Calculated properties

Compound & Space group & System & Theory & Remark & Result \\
\hline
orthorhombic ordered Al$_{0.5}$Ga$_{0.5}$P & Pmmn, #59 & (0 0 1)-oriented surface, 21.6 Å thick film & RPBE & - & density of states N(E) averaged over approximately E$_{F}$ ± 0.2 eV 0.376 states/eV per atom \\
Ir3Rh & I4/mmm & (100) surface, 5.7 Å film & PBEsol & - & density of states N(E) averaged over approximately E$_{F}$ ± 0.2 eV 1.307 states/eV per atom \\
monoclinic CoReSi$_{2}$ & P2$_{1}$, #4 & (0 0 1)-oriented surface, 4.7 Å thick film & LDA & - & density of states N(E) averaged over approximately E$_{F}$ ± 0.2 eV 1.138 states/eV per atom \\
Al2Cu & P2/m & (001) surface, 13.2 Å film & r2SCAN & - & density of states N(E) averaged over approximately E$_{F}$ ± 0.2 eV 0.333 states/eV per atom \\
GeSi4C & Cm & - & rSCAN & - & density of states N(E) averaged over approximately E$_{F}$ ± 0.2 eV 0.050 states/eV per atom \\
CoNiSi4 & C2/m & (001) surface, 12.9 Å film & PBEsol & - & density of states N(E) averaged over approximately E$_{F}$ ± 0.2 eV 0.367 states/eV per atom \\
monoclinic Al$_{2}$Ga & C2/m, #12 & (1 0 0)-oriented surface, 21.1 Å thick film & PBE & doubtful & density of states N(E) averaged over approximately E$_{F}$ ± 0.2 eV 0.382 states/eV per atom \\
VWSi4 & Cmmm & - & optB88-vdW & - & density of states N(E) averaged over approximately E$_{F}$ ± 0.2 eV 0.325 states/eV per atom \\
NaHg2 & P6/mmm & (10-10) surface, 17.9 Å film & PW91 & - & density of states N(E) averaged over approximately E$_{F}$ ± 0.2 eV 0.385 states/eV per atom \\
trigonal PdSeTe & P3m1, #156 & (11$\bar{2}$0)-oriented surface, 7.9 Å thick film & LDA & - & density of states N(E) averaged over approximately E$_{F}$ ± 0.2 eV 0.499 states/eV per atom \\
CsCl-type LiPd & Pm$\bar{3}$m, #221 & - & PBEsol & - & density of states N(E) averaged over approximately E$_{F}$ ± 0.2 eV 0.343 states/eV per atom; mean Fermi speed 7.555 10⁵ m/s \\
orthorhombic HfSi$_{2}$ & Fddd, #70 & - & PBEsol & - & density of states N(E) averaged over approximately E$_{F}$ ± 0.2 eV 0.306 states/eV per atom \\
orthorhombic Co$_{3}$Cu$_{2}$ & Immm, #71 & - & PBE & - & density of states N(E) averaged over approximately E$_{F}$ ± 0.2 eV 0.985 states/eV per atom; spin polarization near E$_{F}$ -67.15 %; largest local magnetic moment (spin contribution) 1.591 μB \\
cubic Mn & Fm$\bar{3}$m, #225 & (0 0 1)-oriented surface, 13.8 Å thick film & LDA & doubtful & density of states N(E) averaged over approximately E$_{F}$ ± 0.2 eV 1.628 states/eV per atom \\
B20 NiSi & - & - & PBE & - & density of states N(E) averaged over approximately E$_{F}$ ± 0.2 eV 0.328 states/eV per atom \\
rhombohedral RhRu & R$\bar{3}$m, #166 & (11$\bar{2}$0)-oriented surface, 5.3 Å thick film & PW91 & - & density of states N(E) averaged over approximately E$_{F}$ ± 0.2 eV 1.523 states/eV per atom \\
CoPt & - & (001) film, about 9 Å thick ({10-10} on the underlying hexagonal axes), with Rh for the outermost Pt & PBE & - & density of states N(E) averaged over approximately E$_{F}$ ± 0.2 eV 1.179 states/eV per atom; spin polarization near E$_{F}$ -48.45 %; largest local magnetic moment (spin contribution) 1.930 μB \\
rhombohedral Au$_{2}$In$_{3}$Sn & R3m, #160 & (11$\bar{2}$0)-oriented surface, 4.6 Å thick film & PBE & doubtful & density of states N(E) averaged over approximately E$_{F}$ ± 0.2 eV 0.561 states/eV per atom \\
HfTaPtSe6 & Cm & - & r2SCAN+rVV10 & doubtful & density of states N(E) averaged over approximately E$_{F}$ ± 0.2 eV 0.399 states/eV per atom \\
rocksalt CHf & - & (1 1 0)-oriented surface, 8.1 Å thick film & PBE & - & density of states N(E) averaged over approximately E$_{F}$ ± 0.2 eV 0.414 states/eV per atom \\
rhombohedral CHfNZr & R3m, #160 & (11$\bar{2}$0)-oriented surface, 4.9 Å thick film & PBEsol & - & density of states N(E) averaged over approximately E$_{F}$ ± 0.2 eV 0.424 states/eV per atom \\
monoclinic S$_{2}$Se$_{2}$SnTi & Pm, #6 & 2D sheet, 2 layers thick & PBE+D3(BJ) & - & density of states N(E) averaged over approximately E$_{F}$ ± 0.2 eV 0.195 states/eV per atom \\
orthorhombic CNTi$_{3}$V & Imm2, #44 & (1 0 0)-oriented surface, 6.1 Å thick film & PBE & - & density of states N(E) averaged over approximately E$_{F}$ ± 0.2 eV 0.823 states/eV per atom \\
monoclinic Se$_{4}$SnZr & P2/m, #10 & 2D sheet, 2 layers thick & PBE+D3(BJ) & - & density of states N(E) averaged over approximately E$_{F}$ ± 0.2 eV 0.220 states/eV per atom \\
rutile O$_{2}$W & - & (1 0 0)-oriented surface, 7.4 Å thick film & PBEsol & - & density of states N(E) averaged over approximately E$_{F}$ ± 0.2 eV 0.382 states/eV per atom \\
hexagonal Pt$_{2}$Si$_{3}$ & P6$_{3}$/mmc, #194 & (0001)-oriented surface, 18.1 Å thick film & LDA & - & density of states N(E) averaged over approximately E$_{F}$ ± 0.2 eV 0.317 states/eV per atom \\
tetragonal AuPb$_{4}$Rh & I422, #97 & - & LDA & - & density of states N(E) averaged over approximately E$_{F}$ ± 0.2 eV 0.515 states/eV per atom \\
hexagonal PbPt & - & (10$\bar{1}$0)-oriented surface, 15.2 Å thick film & LDA & - & density of states N(E) averaged over approximately E$_{F}$ ± 0.2 eV 0.614 states/eV per atom \\
hexagonal CoCu & P6$_{3}$/mmc, #194 & (10$\bar{1}$0)-oriented surface, 6.5 Å thick film & PBEsol & - & density of states N(E) averaged over approximately E$_{F}$ ± 0.2 eV 1.059 states/eV per atom; spin polarization near E$_{F}$ -70.18 %; largest local magnetic moment (spin contribution) 1.659 μB \\
monoclinic ordered YCI$_{0.5}$Br$_{0.5}$ & Cm, #8 & 2D sheet, 1-layer & LDA & - & density of states N(E) averaged over approximately E$_{F}$ ± 0.2 eV 0.278 states/eV per atom \\
B33 NiZr & - & (0 1 0)-oriented surface, 14.8 Å thick film & PBEsol & - & density of states N(E) averaged over approximately E$_{F}$ ± 0.2 eV 0.886 states/eV per atom \\
monoclinic MoNbS$_{6}$W & Cm, #8 & 2D sheet, 2 layers thick & vdW-DF-C09 & - & density of states N(E) averaged over approximately E$_{F}$ ± 0.2 eV 0.375 states/eV per atom \\